{"formula": "m-zirconium oxide", "case": "carbon incorporated on the oxygen sublattice (C_O), on the O site with 3 Zr neighbours at a mean 2.09 Å, net spin 0 μB at charge +6 and 1 μB at charge +5", "xc": "HSE06", "remark": "it has rearranged away from the named sites; one charge is never the lowest (negative U); an unsure charge correction; the host also self-traps holes; such energies were too low in their lab check", "vertical PL energy, valence band hole captured by the defect at q = +5 [eV]": 0.92, "E_opt (vertical), hole photoionization to the valence band from charge +6 [eV]": 4.50}
{"formula": "hexagonal gallium mononitride", "case": "zinc incorporated on the gallium sublattice paired with a nitrogen vacancy (Zn_Ga–V_N), net spin 1 μB at charge +1 and 0 μB at charge 0", "xc": "DD-r²SCAN", "remark": "one charge is never the lowest (negative U); such values missed their lab check", "vertical emission energy for recombination of a conduction band electron with the defect in charge state +1 [eV]": 1.58, "optical ionization energy (vertical) for electron detrapping from charge 0 [eV]": 3.43, "vertical PL energy, valence band hole captured by the defect at q = 0 [eV]": 0.26, "E_opt (vertical), hole photoionization to the valence band from charge +1 [eV]": 2.11}
{"formula": "c-indium sesquioxide", "case": "tellurium incorporated on the oxygen sublattice (Te_O), net spin 1 μB at charge +1 and 0 μB at charge 0", "xc": "r2SCAN", "remark": "one charge is never the lowest (negative U); the host also self-traps holes; such energies were too low in their lab check", "vertical PL energy, valence band hole captured by the defect at q = 0 [eV]": 0.60}
{"formula": "InGaZnO4", "sg": "P2/m", "case": "Sn on Ga's site next to a vacancy of Zn, with its cations ordered, net spin 1 μB at charge 0 and 0 μB at charge -1", "xc": "HSE06", "remark": "one charge is never the lowest (negative U); such energies were too low in their lab check", "vertical emission energy for recombination of a conduction band electron with the defect in charge state 0 [eV]": 1.03, "optical ionization energy (vertical) for electron detrapping from charge -1 [eV]": 2.93, "vertical PL energy, valence band hole captured by the defect at q = -1 [eV]": 0.09, "E_opt (vertical), hole photoionization to the valence band from charge 0 [eV]": 1.99}
{"formula": "zinc-blende GaAs", "sg": "F-43m", "case": "O on As's site next to a vacancy of As, net spin 1 μB at charge +1 and 0 μB at charge 0, in a metastable form at charge +1", "xc": "DD-r²SCAN", "remark": "one charge is never the lowest (negative U); such values missed their lab check", "vertical emission energy for recombination of a conduction band electron with the defect in charge state +1 [eV]": 0.62, "E_opt (vertical), hole photoionization to the valence band from charge +1 [eV]": 0.73}
{"formula": "wurtzite ZnO", "sg": "P63mc", "case": "Ag on Zn's site next to a vacancy of Zn, net spin 1 μB at charge 0 and 0 μB at charge -1", "xc": "r2SCAN", "remark": "depends on the cell's size; such energies were too low in their lab check", "vertical emission energy for recombination of a conduction band electron with the defect in charge state 0 [eV]": 0.88, "E_opt (vertical), hole photoionization to the valence band from charge 0 [eV]": 0.38}
{"formula": "4H-SiC", "sg": "P63mc", "case": "Al on C's site, on the quasi-cubic site of C, net spin 0 μB at charge +5 and 1 μB at charge +4", "xc": "HSE06", "remark": "it has rearranged away from the named sites; an unsure charge correction; such energies were too low in their lab check", "vertical emission energy for recombination of a conduction band electron with the defect in charge state +5 [eV]": 2.66, "E_opt (vertical), hole photoionization to the valence band from charge +5 [eV]": 0.48}
{"formula": "hafnium zirconate", "sg": "Pc", "case": "sulfur incorporated on the oxygen sublattice (S_O), on the O site with 2 Hf + 1 Zr neighbours at a mean 2.11 Å, net spin 0 μB at charge +4 and 1 μB at charge +3, in a metastable form at charge +4", "xc": "HISS", "remark": "it has rearranged away from the named sites; one charge is never the lowest (negative U); such values missed their lab check", "vertical emission energy for recombination of a conduction band electron with the defect in charge state +4 [eV]": 2.09, "optical ionization energy (vertical) for electron detrapping from charge +3 [eV]": 6.47}
{"formula": "β-Ga2O3", "sg": "C2/m", "case": "C on O's site next to a vacancy of O, on the O site with 3 Ga neighbours at a mean 1.91 Å and the O site with 4 Ga neighbours at a mean 2.01 Å, net spin 0 μB at charge +2 and 1 μB at charge +1, in a metastable form at charge +2", "xc": "DD-r²SCAN", "remark": "one charge is never the lowest (negative U); the host also self-traps holes; such values missed their lab check", "vertical PL energy, valence band hole captured by the defect at q = +1 [eV]": 1.40, "E_opt (vertical), hole photoionization to the valence band from charge +2 [eV]": 3.38}
{"formula": "corundum (aluminium oxide)", "case": "fluorine incorporated on the oxygen sublattice paired with interstitial hydrogen (F_O–H_i), net spin 1 μB at charge +1 and 0 μB at charge 0", "xc": "DD-r²SCAN", "remark": "one charge is never the lowest (negative U); such values missed their lab check", "vertical emission energy for recombination of a conduction band electron with the defect in charge state +1 [eV]": 2.17, "optical ionization energy (vertical) for electron detrapping from charge 0 [eV]": 8.29, "vertical PL energy, valence band hole captured by the defect at q = 0 [eV]": 1.86, "E_opt (vertical), hole photoionization to the valence band from charge +1 [eV]": 7.98}
{"formula": "C", "sg": "Fd-3m", "case": "Ag on C's site, net spin 1 μB at charge +2 and 2 μB at charge +1", "xc": "DD-r²SCAN", "remark": "the spin is unsure; such values missed their lab check", "vertical emission energy for recombination of a conduction band electron with the defect in charge state +2 [eV]": 4.93, "optical ionization energy (vertical) for electron detrapping from charge +1 [eV]": 5.30, "vertical PL energy, valence band hole captured by the defect at q = +1 [eV]": 0.29, "E_opt (vertical), hole photoionization to the valence band from charge +2 [eV]": 0.65}
{"formula": "monoclinic hafnium dioxide", "case": "nitrogen incorporated on the oxygen sublattice paired with nitrogen incorporated on the oxygen sublattice (N_O–N_O), on the O site with 3 Hf neighbours at a mean 2.08 Å and the O site with 3 Hf neighbours at a mean 2.08 Å, net spin 0 μB at charge 0 and 1 μB at charge -1, in a metastable form at charge -1", "xc": "r2SCAN", "remark": "it has rearranged away from the named sites; one charge is never the lowest (negative U); the host also self-traps holes; such energies were too low in their lab check", "vertical PL energy, valence band hole captured by the defect at q = -1 [eV]": 2.95}
{"formula": "rhombohedral LaAlO3", "sg": "R-3c", "case": "Mn on Al's site, net spin 3 μB at charge +1 and 4 μB at charge 0", "xc": "r2SCAN", "remark": "a lower electronic state was found; such energies were too low in their lab check", "vertical emission energy for recombination of a conduction band electron with the defect in charge state +1 [eV]": 0.68, "optical ionization energy (vertical) for electron detrapping from charge 0 [eV]": 3.20, "vertical PL energy, valence band hole captured by the defect at q = 0 [eV]": 1.19, "E_opt (vertical), hole photoionization to the valence band from charge +1 [eV]": 3.71}
{"formula": "hafnium(IV) silicate", "sg": "I4_1/amd", "case": "yttrium incorporated on the hafnium sublattice (Y_Hf), net spin 1 μB at charge 0 and 0 μB at charge -1", "xc": "HISS", "remark": "such values missed their lab check", "vertical emission energy for recombination of a conduction band electron with the defect in charge state 0 [eV]": 5.64, "E_opt (vertical), hole photoionization to the valence band from charge 0 [eV]": 2.57}
{"formula": "ZnTe", "sg": "F-43m", "case": "Cu on Zn's site, net spin 1 μB at charge 0 and 0 μB at charge -1", "xc": "DD-r²SCAN", "remark": "such values missed their lab check", "vertical emission energy for recombination of a conduction band electron with the defect in charge state 0 [eV]": 2.05, "optical ionization energy (vertical) for electron detrapping from charge -1 [eV]": 2.23, "vertical PL energy, valence band hole captured by the defect at q = -1 [eV]": 0.26, "E_opt (vertical), hole photoionization to the valence band from charge 0 [eV]": 0.44}
{"formula": "hexagonal La2O3", "sg": "P-3m1", "case": "C on O's site, net spin 1 μB at charge +1 and 2 μB at charge 0, in a metastable form at charge +1", "xc": "DD-r²SCAN", "remark": "one charge is never the lowest (negative U); a lower electronic state was found; the host also self-traps holes; such values missed their lab check", "vertical PL energy, valence band hole captured by the defect at q = 0 [eV]": 1.52, "E_opt (vertical), hole photoionization to the valence band from charge +1 [eV]": 3.10}